First-principles data

rev-vdW-DF2 predicts that a 6-atom Nb cluster on α-cristobalite SiO2(101) with 4.9 F per nm² (lowest form found, unreacted with the surface) (remark: the same calculation in r2SCAN+rVV10 missed its lab check; rests on an intact structure that is metastable against reacting with the surface; the program warned about an electronic state) has an average binding energy per atom of the supported cluster, free-atom reference (positive = bound) of 4.76 eV.
DFT-PBEsol gives an adsorbed Nb3 cluster on the basal plane of monolayer 1T-SnS2 (most stable structure found, including reactions with the surface) (remark: the same calculation in r2SCAN+rVV10 missed its lab check; it reacts with the surface, and a lower structure may well be missing; the program warned about an electronic state) an average binding energy per atom of the supported cluster, free-atom reference (positive = bound) of 8.05 eV.
rev-vdW-DF2 predicts that a 5-atom Nb nanocluster on a bare rutile TiO2(110) support (lowest-energy structure found, unreacted with the surface) (remark: the same calculation in r2SCAN+rVV10 missed its lab check; rests on an intact structure that is metastable against reacting with the surface; the program warned about an electronic state; depends on the slab's thickness) has an average binding energy per atom of the supported cluster, free-atom reference (positive = bound) of 6.12 eV.